Simulation summary

Q: What does PBEsol give for RbO2F2 (space group C2/m)?
A: The E_form is -1.09 eV per atom.

Q: What does LDA give for L10 CoNi (space group P4/mmm) (remark: doubtful: it includes the strain energy of another functional's geometry)?
A: The E_form is 0.02 eV per atom.